Simulation summary

Cs<sub>6</sub>HCl<sub>2</sub>F<sub>3</sub> (space group No. 12) by r²SCAN+rVV10 → conduction-band density-of-states effective mass 1.3 m_0, effective density of states in the conduction band at 300 K 3.6e+19 cm⁻³, ΔE to next CB 0.23 eV, effective mass of a hole (m*<sub>h</sub>) 15 m_0, density of states effective mass of holes 9.7 m_0, N<sub>v</sub> at 300 K 7.6e+20 cm⁻³